{"compound": "glassy Hf24.7Ti8.7O66.7", "method": "r2SCAN+rVV10", "remark": "a learned potential made the glass", "density (d) [g cm⁻³]": 8.187, "E [GPa]": 142, "cation coordination number (mean)": 6.31, "average bond length d_avg [Å]": 2.070, "energy of formation ΔEf [eV per atom]": -3.62}
{"compound": "glassy Al18.2Ti10.2Zr8O63.6", "method": "DFT (r2SCAN)", "remark": "a learned potential made the glass", "static relative permittivity": 16.8}
{"compound": "glassy Ta11.9Zr10Hf9.4O68.7", "method": "r2SCAN with HSE06's shift", "remark": "a learned potential made the glass", "computed Tauc gap [eV]": 4.85, "n at 633 nm": 2.147}
{"compound": "glassy Si:H (57 at.% Si and 43 at.% H, density 2.019 g/cm³)", "method": "r2SCAN+rVV10", "remark": "a learned potential made the glass", "E [GPa]": 70.1, "average coordination number": 3.99, "average bond length d_avg [Å]": 2.319, "energy of formation ΔEf [eV per atom]": 0.194, "pressure (p) [GPa]": 4.5}
{"compound": "glassy arsenic-antimony-selenium-sulfur (42 at.% As, 7 at.% Sb, 13 at.% Se and 38 at.% S)", "method": "r2SCAN+rVV10", "remark": "a learned potential made the glass", "density (d) [g cm⁻³]": 3.812, "E [GPa]": 15.8, "average coordination number": 2.50, "average bond length d_avg [Å]": 2.384, "energy of formation ΔEf [eV per atom]": -0.0574}
{"compound": "glassy germanium-arsenic-tellurium-selenium (17 at.% Ge, 30 at.% As, 17 at.% Te and 36 at.% Se)", "method": "DFT (r2SCAN)", "remark": "a learned potential made the glass", "static relative permittivity": 12.5}
{"compound": "glassy SiC0.19 (density 2.512 g/cm³)", "method": "r2SCAN with HSE06's shift", "remark": "a learned potential made the glass; this method failed a lab check: refractive index", "n at 633 nm": 4.104}
{"compound": "glassy gallium-silicon-selenium (17 at.% Ga, 24 at.% Si and 59 at.% Se)", "method": "r2SCAN with HSE06's shift", "remark": "a learned potential made the glass; this method failed a lab check: Tauc gap, between like materials", "computed Tauc gap [eV]": 2.14}
{"compound": "amorphous Ge50Te33S17", "method": "r2SCAN with HSE06's shift", "remark": "a learned potential made the glass", "n at 1550 nm": 4.385}
{"compound": "glassy Zr21.6Hf10La5.6O45.2N17.6", "method": "r2SCAN+rVV10", "remark": "a learned potential made the glass", "density (d) [g cm⁻³]": 6.809, "E [GPa]": 135, "cation coordination number (mean)": 6.23, "average bond length d_avg [Å]": 2.208, "energy of formation ΔEf [eV per atom]": -3.10}
{"compound": "glassy Ta17.8La15.1O67.1", "method": "DFT (r2SCAN)", "remark": "a learned potential made the glass", "static relative permittivity": 20.6}
{"compound": "glassy Al26.6Ca11.2Si3.7O58.5", "method": "r2SCAN+rVV10", "remark": "a learned potential made the glass", "density (d) [g cm⁻³]": 2.883, "E [GPa]": 99.2, "cation coordination number (mean)": 4.67, "average bond length d_avg [Å]": 1.975, "energy of formation ΔEf [eV per atom]": -3.25}